| Formula | Symmetry | Functional | Crystal density [g/cm³] | DOS(E_F) [per eV per atom] |
|---|---|---|---|---|
| HfNb9C2P7SBr | R3m, No. 160 | r²SCAN+D4 | 6.85 | 0.279 |